Calculated properties

addition MoO2Cl2(g) + HF(g) → MoO(OH)Cl2F(g) by ωB97X-D3(BJ) -> Hirshfeld stockholder charge of the first reactant's molybdenum atom 0.89 e, reacting H-F bond distance in reactant 2 0.93 Å, MBO of the reacting H–F bond in reactant 2 0.97